{"formula": "YbAlB4", "sg": "Pbam", "xc": "DFT (r2SCAN)", "volume-normalised absorption cross-section of a small spherical particle in water over 400–700 nm [μm²/μm³]": 19, "volume-normalised absorption cross-section of a small spherical particle in water over 700–1350 nm [μm²/μm³]": 5.7}
{"formula": "Ni4IrZn3", "sg": "Pmma", "xc": "DFT (r2SCAN)", "L*": 84, "color coordinate a*": 1, "color parameter b*": 5, "C* (CIELAB color)": 5}
{"formula": "AgP10 (silver phosphide)", "sg": "P-1, #2", "xc": "r2SCAN+rVV10", "cell volume per atom [A^3/atom]": 21.8}
{"formula": "KSr2NpCl8", "sg": "Pmmm", "xc": "r2SCAN+rVV10", "J_s [T]": 0.14}
{"formula": "Cr2Cu3Sb4 (chromium copper antimonide)", "sg": "P6_3/mmc, #194", "xc": "DFT (r2SCAN)", "DOS at the Fermi level (SOC included) [per eV per atom]": 0.41}
{"formula": "Yb2P2O7", "sg": "C2/m", "xc": "DFT (r2SCAN)", "electron effective mass m_n* (density of states) [m_e]": 0.70, "N_C (300 K) [cm^-3]": 1.5e+19, "energy of the next conduction band above the lowest one [eV]": 1.83, "valence-band separation E_v1 − E_v2 [eV]": 0.00}
{"formula": "Cu8Ge3 (copper germanide)", "sg": "C2/m, #12", "xc": "DFT (r2SCAN)", "ε_2 at 3 eV excluding the intraband (Drude) term": 9.8, "ε_2 at 5 eV excluding the intraband (Drude) term": 8.4}
{"formula": "HfTiSi2O8", "sg": "I-4m2", "xc": "DFT (r2SCAN)", "valence-band separation E_v1 − E_v2 [eV]": 0.21}
{"formula": "La2BiS (lanthanum bismuth sulfide)", "sg": "R-3m, #166", "xc": "r2SCAN+rVV10", "mean imaginary part of the interband dielectric function from 800 to 2500 nm": 9.7}
{"formula": "Ca-Ru-Ga compound Ca3Ru4Ga4", "sg": "I-43m, #217", "xc": "DFT (r2SCAN)", "magnitude of C_Q(Ru) [MHz]": 75.3, "position of the highest-frequency peak in the ruthenium NQR spectrum [MHz]": 22.6, "zz component of the Ga electric-field-gradient tensor in its principal axis system [×10²¹ V/m²]": -11.0, "asymmetry parameter of the electric field gradient at Ga": 0.00, "magnitude of C_Q(Ga) [MHz]": 45.3, "position of the highest-frequency peak in the gallium NQR spectrum [MHz]": 22.6}
{"formula": "Sr-Mg-Zn compound SrMgZn", "sg": "P4/nmm, #129", "xc": "DFT (r2SCAN)", "L*": 87, "color coordinate a*": -4, "color parameter b*": 10, "C* (CIELAB color)": 11}
{"formula": "Sr-Mg-In compound Sr3Mg6In5", "sg": "Immm, #71", "xc": "DFT (r2SCAN)", "shear modulus [GPa]": 22.7, "Young modulus [GPa]": 56.5, "Poisson ratio": 0.25, "ρ_calc [g/cm3]": 4.26, "bulk modulus B [GPa]": 36.5, "universal anisotropy index A^U": 1.7}
{"formula": "Ca2NbN3 (calcium niobium nitride)", "sg": "C2/c, #15", "xc": "DFT (r2SCAN)", "shortest Nb–N bond length [Å]": 1.85, "shortest Ca–N bond length [Å]": 2.38}
{"formula": "Cs2PuTa3O12 (cesium plutonium tantalum oxide)", "sg": "R-3m, #166", "xc": "r2SCAN+U", "shortest Ta–O bond length [Å]": 1.96, "shortest Pu–O bond length [Å]": 2.00, "shortest Cs–O bond length [Å]": 3.24}
{"formula": "MgMn5FeO12 (magnesium manganese iron oxide)", "sg": "P1, #1", "xc": "r2SCAN+U+rVV10 shifted to the HSE06 gap", "long-wavelength refractive index": 2.31, "electronic contribution to the dielectric constant": 5.35, "index of refraction at 589 nm": 2.45, "long-wavelength Δn": 0.397, "birefringence Δn at 589 nm": 0.464, "direct optical absorption onset E_onset at 1 μm⁻¹ [eV]": 2.61}
{"formula": "Sr2CaTi3O9 (strontium calcium titanium oxide)", "sg": "P4/mmm, #123", "xc": "r2SCAN shifted to the HSE06 gap", "direct optical absorption onset E_onset at 1 μm⁻¹ [eV]": 3.79, "calculated offset of the absorption onset above the band gap [eV]": 0.44, "direct optical absorption onset E_onset at 10 μm⁻¹ [eV]": 4.11, "α_direct at λ = 589 nm [per μm]": 0.00, "theoretical maximum power conversion efficiency of a 0.5 μm thick solar cell from direct absorption [%]": 0.2}
{"formula": "Ac2ReO5 (actinium rhenium oxide)", "sg": "I4/m, #87", "xc": "DFT (r2SCAN)", "electron effective mass m_n* (density of states) [m_e]": 10, "N_C (300 K) [cm^-3]": 8.5e+20, "energy of the next conduction band above the lowest one [eV]": 0.42, "m_h [m_e]": 4.2, "m_dh* [m_e]": 14, "valence-band effective DOS at 300 K [cm^-3]": 1.3e+21}
{"formula": "C2H3MnN9O", "sg": "P2_1/c, #14", "xc": "r2SCAN+rVV10", "Mn 3d PDOS per atom integrated over occupied states": 5.2, "occupied Mn 3d band centre relative to the VBM [eV]": -1.78, "C 2p PDOS per atom integrated over occupied states": 1.8, "occupied C 2p band centre relative to the VBM [eV]": -6.51, "O 2p PDOS per atom integrated over occupied states": 5.1, "occupied O 2p band centre relative to the VBM [eV]": -4.99}
{"formula": "Rb5AgPoO2", "sg": "P4/mmm", "xc": "r2SCAN+rVV10", "distance to the convex hull [meV per atom]": 0.0, "energy of cohesion [eV/atom]": 2.79, "ρ_calc [g/cm3]": 4.22, "formation energy with SOC [eV/atom]": -1.053}
{"formula": "thenardite-type Cd2SiO4", "xc": "DFT (r2SCAN)", "magnitude of C_Q(O) [MHz]": 2.75, "position of the highest-frequency peak in the oxygen NQR spectrum [MHz]": 0.785}
{"formula": "Y7PBr12", "sg": "R-3, #148", "xc": "r2SCAN+rVV10", "shortest Y–P bond length [Å]": 2.60, "shortest Y–Br bond length [Å]": 2.83}
{"formula": "Mg-Pd-In compound Mg5Pd2In5", "sg": "C2/m, #12", "xc": "DFT (r2SCAN)", "reflectance (λ = 450 nm) [%]": 73, "reflectance (λ = 550 nm) [%]": 76, "reflectance (λ = 633 nm) [%]": 77, "reflectance (λ = 650 nm) [%]": 77}
{"formula": "Sr-Pd-Ga compound SrPdGa2", "sg": "R-3m, #166", "xc": "DFT (r2SCAN)", "L*": 75, "color coordinate a*": 1, "color parameter b*": 17, "C* (CIELAB color)": 17}
{"formula": "PdGeSeS2", "sg": "C2/m, #12", "xc": "r2SCAN+rVV10", "bulk modulus B [GPa]": 28}